{"compound": "anosovite-type Ta₃N₅", "system": "O(N), on the 8f site with 3 Ta neighbours at a mean 2.01 Å", "method": "HSE06 + a hydrogenic model with r2SCAN's band mass", "remark": "this method missed its lab check", "ε(+1/0) − Ev [eV]": 2.27, "Ec − ε(+1/0) [eV]": 0.00}
{"compound": "reaction Ru(dmpd)2* → Ru(CH3C(CH2)CHC(CH2)CH2)(dmpd)* + H* on Ru(10-15)", "system": "dmpd: 2,4-dimethylpentadienyl", "method": "r2SCAN+rVV10//rev-vdW-DF2", "remark": "this method puts whole depositions too far uphill", "ΔE of reaction with adsorbates at infinite separation [eV]": -1.71}
{"compound": "rhombohedral ZnInGaO₄", "space_group": "R3m, rhombohedral", "system": "P(In), ordered model, charge +2, no free-carrier scattering, 1e20 defects/cm³, averaged over directions", "method": "HSE06 (partly with r2SCAN force constants) + T-matrix and Boltzmann transport", "remark": "the same calculation in r2SCAN missed its lab check on dopants that give free carriers; the defect's scattering is probably a little low; the real, disordered material conducts heat much less well", "lattice thermal conductivity (LTC) at T = 200 K [W m-1 K-1]": 31.5, "lattice thermal conductivity (LTC) at T = 400 K [W m-1 K-1]": 14.8, "lattice thermal conductivity (LTC) at T = 600 K [W m-1 K-1]": 9.76}
{"compound": "beta-Si₃N₄", "system": "Cr(Si), charge 0, spin 1, about Cs symmetry, nucleus: Si with 4 N at 1.73 to 1.74 Å, 2.98 Å from the atom with the most spin", "method": "r2SCAN on HSE06 geometries", "net spin within the atom's Voronoi cell [electrons]": 0.006}
{"compound": "reaction C₂HF₅(g) + e⁻ → CHF₂CF₂⁺(g) + F(g) + 2e⁻", "system": "parent molecule: pentafluoroethane", "method": "r2SCAN-D4//ωB97X-D3(BJ)", "minimum energy thermochemically required for the reaction at 0 K [eV]": 14.20}
{"compound": "monolayer PtS2 on a polar monolayer of CuInP2S6", "system": "√3×√3 on 1×1 cells, rotated by 30°, the polar layer strained to fit, the polar layer's dipole away from PtS2, which lies on its side without the Cu", "method": "rev-vdW-DF2 with spin-orbit coupling", "remark": "not checked against measurements", "valence band maximum relative to the vacuum above (at 0.67 of the way from Γ to M in the supercell's folded zone) [eV]": -6.337, "proportion of the valence-band-edge state localised in layer 1 from the bottom [%]": 13, "proportion of the valence-band-edge state localised in layer 2 from the bottom [%]": 87, "conduction band minimum at the supercell Γ point relative to the vacuum level above [eV]": -5.084, "contribution of layer 1 from the bottom to the conduction band minimum [%]": 97, "contribution of layer 2 from the bottom to the conduction band minimum [%]": 3}
{"compound": "gas-phase dissociation CF2=CFCH=CH2 → CH2CHCFCF + F", "system": "parent molecule: 1,1,2-trifluoro-1,3-butadiene", "method": "PBE0-D3(BJ)//ωB97X-D3(BJ)", "remark": "not checked against measurements", "bond dissociation energy D_0 [eV]": 5.41}
{"compound": "Cl at the coincidence interface of Rh(111) with Ti(0001)", "system": "one solute atom per 1.00 nm², matched at 16:13 surface cells, rotated by 13.9°, Ti strained by 1.6% and 1.6%", "method": "RPBE", "remark": "the same calculation in r2SCAN missed its lab check; an idealized interface, with no sites tried inside the Ti; a lower, rearranged form isn't counted; the conductor would break within itself first", "Δ(2γ_int) per solute atom in the Rice-Wang model, solute on the Rh fracture surface (negative = embrittling) [eV]": -3.96}